Calculations on a neutral Cl vacancy (site 2 of 3) in Li6Cl5Br (P2/m) (24-atom cell, from the pure elements) with SevenNet-l3i5 (machine-learned potential) yield a formation enthalpy of 3.3 eV.
With DFT-PBEsol, we obtain for the (010) facet of TiTaSiGe (Cm, monoclinic) (3.6 Å film) a density of states N(E) averaged over approximately EF ± 0.2 eV of 1.044 states/eV per atom.
Calculations on MoW2Fe3Ge2 (Pmmm, orthorhombic) with rSCAN yield a density of states N(E) averaged over approximately EF ± 0.4 eV of 0.572 states/eV per atom, a spin polarisation in the vicinity of the Fermi level of -9.77 % and a max. atomic spin moment ms of 2.692 μ_B.
Calculations on the (010) surface of SnGeTe2 (Cm) (6.4 Å film) with DFT-PBEsol yield a mean nearest-neighbour (NN) spacing of 2.753 Å, a z_max − z_min of the slab's atomic positions of 4.275 Å and a minimum interatomic distance of 2.566 Å.
With DFT (LDA), we obtain for a freestanding sheet of BiSbSTe2 (remark: doubtful) a CBM depth below vacuum of 4.3 eV.
Calculations on Ni3Cl5Br (Cm, monoclinic) with DFT (LDA) yield a magnetic moment per atom of 0.7 μB per atom.
With BLYP, we obtain for the (10-10) facet of 2H-silicon (6.6 Å film, hydrogen-capped) a CBM depth below vacuum of 3.3 eV.
Calculations on the (001) facet of B20 cobalt monosilicide (11.0 Å film) with MACE-MPA-0+D3(BJ) (machine-learned potential) yield a surface energy of 2.8 J/m².
With DFT-PBE, we obtain for the neutral point defect V_Hf (site 1 of 3) in Hf2TaNbC4 (C2/m, monoclinic) (32-atom cell) (remark: doubtful: it relaxed to a cell whose proportions differ from the given one's by over 8%) a density of states N(E) averaged over approximately EF ± 0.4 eV of 0.238 states/eV per atom.
Calculations on the (100) facet of ordered Zr0.25Ti0.75O2 (Cmmm, orthorhombic) (9.9 Å film) with PBE0 yield a theoretical Eg of 3.7 eV.
Calculations on Zr3SnGeC3 (R3m) with PET-MAD-S 1.6 (machine-learned potential) yield a bulk modulus K of 95 GPa.
With PET-MAD-S 1.6 (machine-learned potential), we obtain for MgAgN (Pnma) a formation energy from the elements of 0.0 eV/atom.
With r2SCAN+rVV10, we obtain for the (100) facet of ordered Ga0.2Al0.8P (Imm2, orthorhombic) (7.8 Å film) a surface energy of 1.1 J/m².
Calculations on the (100) facet of TiAl (titanium aluminide) (P4/nmm, tetragonal) (7.0 Å film) with vdW-DF-cx yield a workfunction of 3.2 eV.
With DFT-PBE, we obtain for the (11-20) surface of LaAgO2 (P63/mmc) (9.6 Å film) an ionization energy of 4.1 eV.
With WC, we obtain for the point defect Li_Zn in B1 zinc(II) oxide (1 in 16) (remark: doubtful: it includes the strain energy of another functional's geometry) a substitutional energy of 0.0 eV.
Calculations on L12 FeCu3 with DFT-PBEsol (remark: not the ground state; doubtful) yield a density of states N(E) averaged over approximately EF ± 0.4 eV of 1.177 states/eV per atom, a spin polarisation in the vicinity of the Fermi level of -78.84 % and a mixing energy relative to Fe and Cu in the Fm-3m structure of 219.1 meV/atom.
With PBE+D3(BJ), we obtain for the neutral point defect Se_S in WSSe (P-6m2, hexagonal) (24-atom cell) an average displacement of first-nearest-neighbor atoms away from the defect site of 0.025 Å and a maximum host-atom displacement Δr_max of 0.026 Å.
With DFT-PBEsol, we obtain for Cs2NbSbW2O12 (C2/m) a formation energy from the elements of -2.2 eV/atom.
With PBE+D3, we obtain for the (100) facet of ordered AlP0.5As0.5 (P-4m2, tetragonal) (6.0 Å film) a CBM depth below vacuum of 5.1 eV.
Calculations on the (001) facet of ordered Hf0.75Ti0.25O2 (Immm, orthorhombic) (10.1 Å film) with DFT-PBEsol yield a surface energy of 1.1 J/m².
With DFT-PBEsol, we obtain for ordered Hf0.5Zr0.5C (P4/mmm, tetragonal) a density of states N(E) averaged over approximately EF ± 0.2 eV of 0.143 states/eV per atom.
Calculations on the neutral point defect V_Mg in periclase (magnesia) (54-atom cell) with DFT (LDA) yield a total magnetic moment per cell of 1.994 μ_B and a max. atomic spin moment ms of 0.179 μ_B.
With DFT-PBE, we obtain for In2GaAlAs3P (Pmm2, orthorhombic) a crystallographic density Dx of 4.706 g/cm3, a mean nearest-neighbour (NN) spacing of 2.502 Å, a cell length a of 4.161 Å, a unit-cell parameter b of 8.349 Å, a unit-cell edge length c of 5.912 Å and an average distance from As to its 4 nearest neighbors of 2.573 Å.